Crystal; Symmetry; Functional; Remark; Energy of mixing from CaB2C2 and SrB2C2 in the I4/mcm structure [meV/atom]
CaSrB4C4; I422; Hartree-Fock; doubtful: it includes the strain energy of another functional's geometry; 9.840